Simulation summary

DFT-PBEsol gives Li₂PtGe in No. 216 a bulk resistivity at room temperature of 11.7 micro-ohm cm.
DFT-r2SCAN predicts that Ca₃N in No. 164 has a mean atomic volume of 27.9 Å³/atom.
r2SCAN+rVV10 gives Li₂SiAs₂ in No. 122 a ρ_calc of 3.27 g cm⁻³ and a cohesive energy per atom of 3.33 eV per atom.
PBEsol+DMFT at 600 K, paramagnetic gives CrSeBr in No. 131 (double counting: following, kelvin: 600) a DMFT gap in the paramagnetic phase of 0.6 eV, a largest long-time local moment (z component, paramagnetic DMFT) of 3.2 Bohr magnetons and a maximum root-mean-square z component of the instantaneous local moment in DMFT of 3.43 Bohr magnetons.